Crystal; Space group; Method; Result
AgGaMg₁₄; Amm2, #38; r2SCAN meta-GGA; "average partial charge on silver by Bader partitioning -2.54 e; average partial charge on gallium by Bader partitioning -2.35 e"
Br₆KMo; C2/c, #15; r²SCAN+U+rVV10; "average partial charge on potassium by Bader partitioning 0.85 e; average partial charge on molybdenum by Bader partitioning 1.77 e; average partial charge on bromine by Bader partitioning -0.44 e"
ErFS; P4/nmm, #129; r2SCAN meta-GGA; "average partial charge on erbium by Bader partitioning 2.12 e; average partial charge on sulfur by Bader partitioning -1.28 e; average partial charge on fluorine by Bader partitioning -0.84 e"
Pd₃Te₂; R32, #155; r2SCAN meta-GGA; "average partial charge on palladium by Bader partitioning -0.14 e; average partial charge on tellurium by Bader partitioning 0.22 e"
Rh₂Se₂Y₇; Imm2, #44; r2SCAN meta-GGA; "average partial charge on yttrium by Bader partitioning 1.30 e; average partial charge on rhodium by Bader partitioning -2.92 e; average partial charge on selenium by Bader partitioning -1.64 e"
Ca₂LaO₆Ru; P1̄, #2; r2SCAN meta-GGA; "average partial charge on calcium by Bader partitioning 1.58 e; average partial charge on lanthanum by Bader partitioning 2.14 e; average partial charge on ruthenium by Bader partitioning 2.13 e; average partial charge on oxygen by Bader partitioning -1.24 e"
Mg₁₃Rh; C2/m, #12; r2SCAN meta-GGA; "average partial charge on magnesium by Bader partitioning 0.65 e; average partial charge on rhodium by Bader partitioning -7.71 e"
Ga₁₆Ir₃La₄; P4/mmm, #123; r2SCAN meta-GGA; "average partial charge on lanthanum by Bader partitioning 1.33 e; average partial charge on iridium by Bader partitioning -1.37 e; average partial charge on gallium by Bader partitioning -0.08 e"
Cr₂CuO₈W; Cmmm, #65; r²SCAN+U; "average partial charge on copper by Bader partitioning 1.33 e; average partial charge on chromium by Bader partitioning 2.06 e; average partial charge on tungsten by Bader partitioning 3.23 e; average partial charge on oxygen by Bader partitioning -1.09 e"
Ir₂MgW; P4/mmm, #123; r2SCAN meta-GGA; "average partial charge on magnesium by Bader partitioning 1.60 e; average partial charge on tungsten by Bader partitioning 1.09 e; average partial charge on iridium by Bader partitioning -1.35 e"
MgGeP2; I-42d; r2SCAN meta-GGA; "average partial charge on magnesium by Bader partitioning 1.62 e; average partial charge on germanium by Bader partitioning 0.78 e; average partial charge on phosphorus by Bader partitioning -1.20 e"
NpO₆Pa; I4/mmm, #139; r2SCAN meta-GGA; "average partial charge on protactinium by Bader partitioning 3.05 e; average partial charge on neptunium by Bader partitioning 3.03 e; average partial charge on oxygen by Bader partitioning -1.01 e"
O₇P₂Y; Pa3̄, #205; r2SCAN meta-GGA; "average partial charge on yttrium by Bader partitioning 2.40 e; average partial charge on phosphorus by Bader partitioning 3.93 e; average partial charge on oxygen by Bader partitioning -1.47 e"
NbTa₂V; P4/mmm, #123; r2SCAN meta-GGA; "average partial charge on tantalum by Bader partitioning -0.17 e; average partial charge on niobium by Bader partitioning 0.06 e; average partial charge on vanadium by Bader partitioning 0.27 e"
FeNi₇Pd₂; P2/m, #10; r2SCAN meta-GGA; "average partial charge on iron by Bader partitioning 0.51 e; average partial charge on nickel by Bader partitioning 0.01 e; average partial charge on palladium by Bader partitioning -0.29 e"
Ag₅Mg₂Zn₅; C2/m, #12; r2SCAN meta-GGA; "average partial charge on magnesium by Bader partitioning 1.58 e; average partial charge on silver by Bader partitioning -0.64 e; average partial charge on zinc by Bader partitioning 0.01 e"